Simulation summary

With LAK, we obtain for a sheet of GeBiSbTe4 (remark: doubtful) an electron affinity (EA) of 4.4 eV. Calculations on the (110) surface of LaOBiTe2 (space group P4/nmm) (8.5 Å film) with DFT-PBEsol yield an electron affinity (EA) of 4.1 eV.